{"formula": "Bi1 Sb3 Se4 Te2", "sg": "P1", "xc": "DD-RSH-CAM", "calculated widest gap near the Fermi level [eV]": 0.791, "calculated gap between filled and empty levels [eV]": 0.791}
{"formula": "Br5 Ga1 K4", "sg": "I4", "xc": "DD-RSH-CAM", "calculated widest gap near the Fermi level [eV]": 5.827, "calculated gap between filled and empty levels [eV]": 5.827}
{"formula": "Al2 As1 Cu1 Se2", "sg": "I-4m2", "xc": "DD-r2SCANH", "calculated widest gap near the Fermi level [eV]": 2.036, "calculated gap between filled and empty levels [eV]": 2.036}
{"formula": "Cd2 S5 Se1 Zn4", "sg": "R3m", "xc": "HSE06", "calculated widest gap near the Fermi level [eV]": 1.648, "calculated gap between filled and empty levels [eV]": 1.648}
{"formula": "ordered Sr0.5Ca0.5Al2O4", "sg": "Imm2", "case": "v_O (q = 0) center (site 3 of 3), 42-atom cell", "xc": "HSE06", "calculated widest gap near the Fermi level [eV]": 4.031, "calculated gap between filled and empty levels [eV]": 4.031}
{"formula": "O1 Sr1 Te1 Zn1", "sg": "P6_3mc", "case": "Zn_Sr (q = 0) center, 32-atom cell", "xc": "mBJ", "calculated widest gap near the Fermi level [eV]": 2.921, "calculated gap between filled and empty levels [eV]": 2.921}
{"formula": "ZnAl2O4 spinel", "sg": "Fd-3m", "case": "As substituting for Zn, 1 in 4", "xc": "CAM-B3LYP", "calculated widest gap near the Fermi level [eV]": 4.962, "calculated gap between filled and empty levels [eV]": 4.962, "net spin moment of the cell [μB]": 1, "largest spin moment on one atom [μB]": 0.435}
{"formula": "H1 La1 S2", "sg": "P2_1/m", "xc": "ωB97X", "calculated widest gap near the Fermi level [eV]": 8.215, "calculated gap between filled and empty levels [eV]": 8.215}